## orthorhombic molybdenum zinc boride (MoZnB4) (Immm, no. 71)
DFT (PBEsol) results
calculated band gap: 0.00 eV